At the DD-RSH-CAM level, Li3Sr3P2Sb (P-62m) shows a calculated E_g^dir of 1.779 eV.
According to r²SCAN, Ge6SiC (#156) (biaxially strained by -0.75% in the (0001) plane) has an a of 3.784 Å, a cell parameter along the c axis of 12.57 Å, a density of 5.067 g/cm3, a mean NN distance of 2.256 Å, a shortest Si–X distance (X in the first shell) of 2.344 Å and a distance from Si to its farthest first-shell neighbor of 2.384 Å.